Simulation summary

We ran PET-OMAD-S+D3(BJ) (machine-learned potential) on InGaSe2 (R3m) and found that its bulk modulus K is 36 GPa.
We ran PET-OMat-S (machine-learned potential) on V4WCN4 (P3m1) and found that its bulk modulus K is 335 GPa.
We ran GFN1-xTB (tight binding) on GeSi9 (I-4) and found that its bulk modulus K is 82 GPa.
We ran optB88-vdW on NaCl-type HgTe and found that its bulk modulus K is 52 GPa. In the lab, HgTe (zincblende, F-43m) shows a bulk modulus of 47.5 GPa (low-temperature limit).
We ran PBEsol on TlAlSb2 (P-4m2) and found that its bulk modulus K is 44 GPa.
We ran Stillinger-Weber (force field) on Cd6STe5 (P-4m2) and found that its bulk modulus K is 45 GPa.
When Pb2SSe (P2/m) is calculated with PBEsol, the bulk modulus K is 57 GPa.
We ran PET-OMAD-S+D3(BJ) (machine-learned potential) on TiHfS4 (P3m1) and found that its bulk modulus K is 47 GPa.
We ran PET-OMat-S (machine-learned potential) on Ni8Ge3Si5 (Pm) and found that its bulk modulus K is 152 GPa.
When MnFe2Pd3Ni6 (Pm) is calculated with MACE-MPA-0 (machine-learned potential), the bulk modulus K is 180 GPa.
We ran PET-OMat-S (machine-learned potential) on W5Mo2N7 (P-6m2) and found that its bulk modulus K is 355 GPa.
We ran Stillinger-Weber (force field) on Cd2Hg2SeTe3 (Pmm2) and found that its bulk modulus K is 45 GPa.